Formula; Symmetry; Method; Heat of formation [eV atom⁻¹]; expt.
Ba(OH)Cl; P63mc; DFT-r2SCAN; -2.33; BaCl2Ba(OH)2 (phase not stated): formation enthalpy = -1824.4 kJ/mol (298 K)
PrTbO2Te; P4/mmm; DFT-r2SCAN; -3.20; -
CrB-type niobium monoboride; -; DFT-r2SCAN; -0.86; -
antimony(III) oxide; P2_1/c; DFT-r2SCAN; -1.38; Sb2O3 (cubic, Fd-3m): formation enthalpy = -708.8 kJ/mol, or -1.469 eV/atom (298 K)
CaAuBi; P6_3mc; DFT-r2SCAN; -0.77; -
Nb2V3Ga; R-3m; DFT-r2SCAN; -0.19; -
CsTl3(TeO3)2; P2_1; r²SCAN+rVV10; -1.17; -
Sc2MoO6; P-31m; r²SCAN+rVV10; -3.01; -
LiCoSi; P4/nmm; DFT-r2SCAN; -0.30; -
NiTl; P6/mmm; r²SCAN+rVV10; 0.11; -
AgTe2; P-3m1; r²SCAN+rVV10; 0.02; -
hexagonal gallium(II) telluride; -; r²SCAN+D4; -0.42; GaTe (C2/m): formation enthalpy = -78 kJ/mol (298 K, calorimetry)